Simulation summary

antipolar Pbca phase of HfO₂ with Ca and Nb substituted on 3.12% and 6.25% of the cation sites, respectively, stress-free, Hf₂₉Nb₂CaO₆₄ SQS supercell, one configuration by r²SCAN+rVV10 → mean Bader charge of Nb 2.88 e, mean Bader charge of Hf 2.73 e, mean Bader charge of Ca 1.58 e, mean Bader charge of O -1.35 e